We ran HSE06 on the (Si_Hf + V_O) complex in m-hafnium dioxide (global-minimum configuration found for each charge state) (remark: its two charges lie on unlike sites or axes; not checked against measurements) and found that its thermodynamic transition level ε(+2/0) relative to the valence band maximum at a hydrostatic volumetric strain of -1.5% is 4.058 eV, its thermodynamic transition level ε(+2/0) relative to the valence band maximum at a hydrostatic volumetric strain of +1.5% is 3.991 eV, its defect level E(+2/0) − Ev, (001) biaxial strain of -2% is 4.212 eV, its defect level E(+2/0) − Ev, (001) biaxial strain of +2% is 3.906 eV, its CTL (+2/0) referenced to the valence band edge at -1% strain, uniaxial loading along [100] is 4.047 eV and its CTL (+2/0) referenced to the valence band edge at +1% strain, uniaxial loading along [100] is 3.989 eV. When Rh_Si in 3C-carborundum (F-43m) (global-minimum configuration found for each charge state) is calculated with HSE06 (remark: the spin is unsure; a charge isn't stable at this strain; not checked against measurements), the thermodynamic transition level ε(0/-1) relative to the valence band maximum at a hydrostatic volumetric strain of -1.5% is 2.218 eV, the defect level (0/-1) above Ev with -2% biaxial strain in the (001) plane, in the energetically preferred orientation is 2.206 eV, the defect level (0/-1) above Ev with +2% biaxial strain in the (001) plane, in the energetically preferred orientation is 1.932 eV, the (0/-1) charge transition level above the VBM at -1% strain under uniaxial stress along [110], most favorable defect orientation is 2.144 eV and the (0/-1) charge transition level above the VBM at +1% strain under uniaxial stress along [110], most favorable defect orientation is 2.153 eV. When Au_Hf in hafnium zirconate (Pc) (ordered alloy, ground-state structure in each charge state) is calculated with HSE06 (remark: the supercell may bias an open shell's anisotropy; not checked against measurements), the thermodynamic transition level ε(0/-1) relative to the valence band maximum at a hydrostatic volumetric strain of -1.5% is 1.475 eV, the thermodynamic transition level ε(0/-1) relative to the valence band maximum at a hydrostatic volumetric strain of +1.5% is 1.492 eV, the defect level E(0/-1) − Ev, (001) biaxial strain of -2% is 1.370 eV, the defect level E(0/-1) − Ev, (001) biaxial strain of +2% is 1.586 eV, the CTL (0/-1) referenced to the valence band edge at -1% strain, uniaxial loading along [100] is 1.464 eV and the CTL (0/-1) referenced to the valence band edge at +1% strain, uniaxial loading along [100] is 1.502 eV. When F_O in cubic yttrium(III) oxide (global-minimum configuration found for each charge state) is calculated with HSE06 (remark: not checked against measurements), the thermodynamic transition level ε(+1/-1) relative to the valence band maximum at a hydrostatic volumetric strain of -1.5% is 5.135 eV, the thermodynamic transition level ε(+1/-1) relative to the valence band maximum at a hydrostatic volumetric strain of +1.5% is 5.064 eV, the defect level (+1/-1) above Ev with -2% biaxial strain in the (001) plane, in the energetically preferred orientation is 5.126 eV, the defect level (+1/-1) above Ev with +2% biaxial strain in the (001) plane, in the energetically preferred orientation is 5.000 eV, the (+1/-1) charge transition level above the VBM at -1% strain under uniaxial stress along [110], most favorable defect orientation is 5.105 eV and the (+1/-1) charge transition level above the VBM at +1% strain under uniaxial stress along [110], most favorable defect orientation is 5.081 eV. We ran HSE06 on Ge_N in gallium(III) nitride (global-minimum configuration found for each charge state) (remark: not checked against measurements) and found that its thermodynamic transition level ε(+1/0) relative to the valence band maximum at a hydrostatic volumetric strain of -1.5% is 1.387 eV, its thermodynamic transition level ε(+1/0) relative to the valence band maximum at a hydrostatic volumetric strain of +1.5% is 1.370 eV, its defect level E(+1/0) − Ev, (001) biaxial strain of -2% is 1.428 eV, its defect level E(+1/0) − Ev, (001) biaxial strain of +2% is 1.074 eV, its (+1/0) charge transition level above the VBM at -1% strain under uniaxial stress along [100], most favorable defect orientation is 1.296 eV and its (+1/0) charge transition level above the VBM at +1% strain under uniaxial stress along [100], most favorable defect orientation is 1.296 eV. When the (H_i + O_i) complex in hexagonal lanthanum(III) oxide (P-3m1) (global-minimum configuration found for each charge state) is calculated with HSE06 (remark: not checked against measurements), the thermodynamic transition level ε(+1/-1) relative to the valence band maximum at a hydrostatic volumetric strain of -1.5% is 1.860 eV, the thermodynamic transition level ε(+1/-1) relative to the valence band maximum at a hydrostatic volumetric strain of +1.5% is 1.810 eV, the defect level E(+1/-1) − Ev, (001) biaxial strain of -2% is 1.739 eV, the defect level E(+1/-1) − Ev, (001) biaxial strain of +2% is 1.819 eV, the (+1/-1) charge transition level above the VBM at -1% strain under uniaxial stress along [100], most favorable defect orientation is 1.786 eV and the (+1/-1) charge transition level above the VBM at +1% strain under uniaxial stress along [100], most favorable defect orientation is 1.818 eV. We ran HSE06 on the (B_Si + P_Si) complex in β-trisilicon tetranitride (global-minimum configuration found for each charge state) (remark: the supercell may bias an open shell's anisotropy; its two charges lie on unlike sites or axes; not checked against measurements) and found that its thermodynamic transition level ε(+1/0) relative to the valence band maximum at a hydrostatic volumetric strain of -1.5% is 0.291 eV, its thermodynamic transition level ε(+1/0) relative to the valence band maximum at a hydrostatic volumetric strain of +1.5% is 0.318 eV, its defect level E(+1/0) − Ev, (001) biaxial strain of -2% is 0.152 eV, its (+1/0) charge transition level above the VBM at -1% strain under uniaxial stress along [100], most favorable defect orientation is 0.278 eV and its (+1/0) charge transition level above the VBM at +1% strain under uniaxial stress along [100], most favorable defect orientation is 0.329 eV. We ran HSE06 on V_O in argutite (germanium oxide) (global-minimum configuration found for each charge state) (remark: not checked against measurements) and found that its thermodynamic transition level ε(+2/0) relative to the valence band maximum at a hydrostatic volumetric strain of -1.5% is 2.619 eV, its thermodynamic transition level ε(+2/0) relative to the valence band maximum at a hydrostatic volumetric strain of +1.5% is 2.652 eV, its defect level E(+2/0) − Ev, (001) biaxial strain of -2% is 2.706 eV, its defect level E(+2/0) − Ev, (001) biaxial strain of +2% is 2.582 eV, its CTL (+2/0) referenced to the valence band edge at -1% strain, uniaxial loading along [100] is 2.653 eV and its CTL (+2/0) referenced to the valence band edge at +1% strain, uniaxial loading along [100] is 2.632 eV. When Nb_Ga in monoclinic gallia (global-minimum configuration found for each charge state) is calculated with HSE06 (remark: the supercell may bias an open shell's anisotropy; not checked against measurements), the thermodynamic transition level ε(+2/+1) relative to the valence band maximum at a hydrostatic volumetric strain of -1.5% is 3.063 eV, the thermodynamic transition level ε(+2/+1) relative to the valence band maximum at a hydrostatic volumetric strain of +1.5% is 3.055 eV, the defect level E(+2/+1) − Ev, (001) biaxial strain of -2% is 3.122 eV, the defect level E(+2/+1) − Ev, (001) biaxial strain of +2% is 2.894 eV, the CTL (+2/+1) referenced to the valence band edge at -1% strain, uniaxial loading along [100] is 3.067 eV and the CTL (+2/+1) referenced to the valence band edge at +1% strain, uniaxial loading along [100] is 3.048 eV. We ran HSE06 on P_O in zinc(II) oxide (global-minimum configuration found for each charge state) (remark: not checked against measurements) and found that its thermodynamic transition level ε(0/-1) relative to the valence band maximum at a hydrostatic volumetric strain of -1.5% is 1.812 eV, its thermodynamic transition level ε(0/-1) relative to the valence band maximum at a hydrostatic volumetric strain of +1.5% is 1.813 eV, its defect level E(0/-1) − Ev, (001) biaxial strain of -2% is 1.859 eV, its defect level E(0/-1) − Ev, (001) biaxial strain of +2% is 1.905 eV, its (0/-1) charge transition level above the VBM at -1% strain under uniaxial stress along [100], most favorable defect orientation is 1.832 eV and its (0/-1) charge transition level above the VBM at +1% strain under uniaxial stress along [100], most favorable defect orientation is 1.816 eV. We ran HSE06 on the (V_Si + F_i) complex in elemental silicon (global-minimum configuration found for each charge state) (remark: the spin is unsure) and found that its thermodynamic transition level ε(0/-1) relative to the valence band maximum at a hydrostatic volumetric strain of -1.5% is 0.990 eV, its thermodynamic transition level ε(0/-1) relative to the valence band maximum at a hydrostatic volumetric strain of +1.5% is 0.917 eV, its defect level (0/-1) above Ev with +2% biaxial strain in the (001) plane, in the energetically preferred orientation is 0.797 eV, its (0/-1) charge transition level above the VBM at -1% strain under uniaxial stress along [110], most favorable defect orientation is 1.015 eV and its (0/-1) charge transition level above the VBM at +1% strain under uniaxial stress along [110], most favorable defect orientation is 0.911 eV. When F_O in theta-aluminium oxide (global-minimum configuration found for each charge state) is calculated with HSE06 (remark: not checked against measurements), the thermodynamic transition level ε(+1/-1) relative to the valence band maximum at a hydrostatic volumetric strain of -1.5% is 6.141 eV, the thermodynamic transition level ε(+1/-1) relative to the valence band maximum at a hydrostatic volumetric strain of +1.5% is 6.046 eV, the defect level E(+1/-1) − Ev, (001) biaxial strain of +2% is 5.893 eV, the CTL (+1/-1) referenced to the valence band edge at -1% strain, uniaxial loading along [100] is 6.110 eV and the CTL (+1/-1) referenced to the valence band edge at +1% strain, uniaxial loading along [100] is 6.076 eV. When Ge_Zn in cubic zinc(II) sulfide (global-minimum configuration found for each charge state) is calculated with HSE06 (remark: not checked against measurements), the thermodynamic transition level ε(+1/0) relative to the valence band maximum at a hydrostatic volumetric strain of -1.5% is 1.676 eV and the defect level E(+1/0) − Ev, (001) biaxial strain of -2% is 1.616 eV. We ran HSE06 on the (O_N + V_N) complex in aluminium nitride (global-minimum configuration found for each charge state) (remark: the pair may not be bound; its two charges lie on unlike sites or axes; not checked against measurements) and found that its thermodynamic transition level ε(+2/+1) relative to the valence band maximum at a hydrostatic volumetric strain of -1.5% is 3.477 eV, its thermodynamic transition level ε(+2/+1) relative to the valence band maximum at a hydrostatic volumetric strain of +1.5% is 3.490 eV, its defect level E(+2/+1) − Ev, (001) biaxial strain of -2% is 3.524 eV, its defect level E(+2/+1) − Ev, (001) biaxial strain of +2% is 3.341 eV, its (+2/+1) charge transition level above the VBM at -1% strain under uniaxial stress along [100], most favorable defect orientation is 3.480 eV and its (+2/+1) charge transition level above the VBM at +1% strain under uniaxial stress along [100], most favorable defect orientation is 3.449 eV. When a vacancy of Si next to interstitial H in zinc-blende SiGe (F-43m) (an ordered alloy, in its lowest form at each charge) is calculated with HSE06 (remark: the spin is unsure; not checked against measurements), the thermodynamic transition level ε(0/-1) relative to the valence band maximum at a hydrostatic volumetric strain of -1.5% is 0.460 eV, the thermodynamic transition level ε(0/-1) relative to the valence band maximum at a hydrostatic volumetric strain of +1.5% is 0.458 eV, the defect level (0/-1) above Ev with -2% biaxial strain in the (001) plane, in the energetically preferred orientation is 0.548 eV, the defect level (0/-1) above Ev with +2% biaxial strain in the (001) plane, in the energetically preferred orientation is 0.357 eV, the (0/-1) charge transition level above the VBM at -1% strain under uniaxial stress along [110], most favorable defect orientation is 0.488 eV and the (0/-1) charge transition level above the VBM at +1% strain under uniaxial stress along [110], most favorable defect orientation is 0.429 eV. We ran HSE06 on the (N_O + H_i) complex in monoclinic zirconium oxide (global-minimum configuration found for each charge state) (remark: not checked against measurements) and found that its thermodynamic transition level ε(+2/0) relative to the valence band maximum at a hydrostatic volumetric strain of -1.5% is 1.740 eV, its thermodynamic transition level ε(+2/0) relative to the valence band maximum at a hydrostatic volumetric strain of +1.5% is 1.783 eV, its defect level E(+2/0) − Ev, (001) biaxial strain of -2% is 1.895 eV, its defect level E(+2/0) − Ev, (001) biaxial strain of +2% is 1.717 eV, its CTL (+2/0) referenced to the valence band edge at -1% strain, uniaxial loading along [100] is 1.774 eV and its CTL (+2/0) referenced to the valence band edge at +1% strain, uniaxial loading along [100] is 1.745 eV. We ran HSE06 on Be_C in cubic diamond (carbon) (global-minimum configuration found for each charge state) (remark: the spin is unsure) and found that its thermodynamic transition level ε(0/-1) relative to the valence band maximum at a hydrostatic volumetric strain of -1.5% is 1.049 eV, its thermodynamic transition level ε(0/-1) relative to the valence band maximum at a hydrostatic volumetric strain of +1.5% is 1.062 eV, its defect level (0/-1) above Ev with -2% biaxial strain in the (001) plane, in the energetically preferred orientation is 0.976 eV, its defect level (0/-1) above Ev with +2% biaxial strain in the (001) plane, in the energetically preferred orientation is 0.871 eV, its (0/-1) charge transition level above the VBM at -1% strain under uniaxial stress along [110], most favorable defect orientation is 0.997 eV and its (0/-1) charge transition level above the VBM at +1% strain under uniaxial stress along [110], most favorable defect orientation is 1.028 eV. When the (F_O + N_O) complex in indium gallium zinc oxide (P2/m) (cation-ordered structure, lowest-energy configuration for each charge state) is calculated with HSE06 (remark: the supercell may bias an open shell's anisotropy; its two charges lie on unlike sites or axes; not checked against measurements), the thermodynamic transition level ε(+1/0) relative to the valence band maximum at a hydrostatic volumetric strain of -1.5% is 1.531 eV, the thermodynamic transition level ε(+1/0) relative to the valence band maximum at a hydrostatic volumetric strain of +1.5% is 1.659 eV, the defect level E(+1/0) − Ev, (001) biaxial strain of -2% is 1.815 eV, the defect level E(+1/0) − Ev, (001) biaxial strain of +2% is 1.389 eV, the CTL (+1/0) referenced to the valence band edge at -1% strain, uniaxial loading along [100] is 1.635 eV and the CTL (+1/0) referenced to the valence band edge at +1% strain, uniaxial loading along [100] is 1.551 eV. We ran HSE06 on B_N in c-boron nitride (global-minimum configuration found for each charge state) (remark: the spin is unsure; not checked against measurements) and found that its thermodynamic transition level ε(0/-1) relative to the valence band maximum at a hydrostatic volumetric strain of -1.5% is 2.564 eV, its thermodynamic transition level ε(0/-1) relative to the valence band maximum at a hydrostatic volumetric strain of +1.5% is 2.543 eV, its defect level (0/-1) above Ev with -2% biaxial strain in the (001) plane, in the energetically preferred orientation is 2.544 eV, its defect level (0/-1) above Ev with +2% biaxial strain in the (001) plane, in the energetically preferred orientation is 2.317 eV and its (0/-1) charge transition level above the VBM at +1% strain under uniaxial stress along [110], most favorable defect orientation is 2.530 eV. We ran HSE06 on N on O's site next to interstitial F in α-quartz SiO2 (P3221) (in its lowest form at each charge) (remark: the supercell may bias an open shell's anisotropy; it may have changed its form; not checked against measurements) and found that its thermodynamic transition level ε(0/-1) relative to the valence band maximum at a hydrostatic volumetric strain of -1.5% is 4.492 eV and its defect level E(0/-1) − Ev, (001) biaxial strain of -2% is 4.595 eV. We ran HSE06 on V_Mg in magnesia (global-minimum configuration found for each charge state) (remark: the supercell may bias an open shell's anisotropy; not checked against measurements) and found that its thermodynamic transition level ε(-1/-2) relative to the valence band maximum at a hydrostatic volumetric strain of -1.5% is 1.079 eV, its thermodynamic transition level ε(-1/-2) relative to the valence band maximum at a hydrostatic volumetric strain of +1.5% is 1.027 eV, its defect level (-1/-2) above Ev with -2% biaxial strain in the (001) plane, in the energetically preferred orientation is 1.067 eV, its defect level (-1/-2) above Ev with +2% biaxial strain in the (001) plane, in the energetically preferred orientation is 1.002 eV, its (-1/-2) charge transition level above the VBM at -1% strain under uniaxial stress along [110], most favorable defect orientation is 1.039 eV and its (-1/-2) charge transition level above the VBM at +1% strain under uniaxial stress along [110], most favorable defect orientation is 1.004 eV.